Calculated properties

According to PBEsol on r²SCAN+rVV10 geometries, perovskite-phase BaTiO3 with 1 tungsten substituted for titanium and 1 barium vacancy for every 8 formula units (zero-stress geometry in R3m, lowest-energy atomic arrangement found, axes chosen so that apc ≤ bpc ≤ cpc) (remark: not checked against measurements) has a mean Born effective charge of W along a of 8.74 e, a mean Born effective charge of W along b of 8.74 e, a mean Born effective charge of W along c of 8.74 e, a mean Born effective charge of O along a of -3.02 e, a mean Born effective charge of O along b of -3.02 e and a mean Born effective charge of O along c of -3.02 e.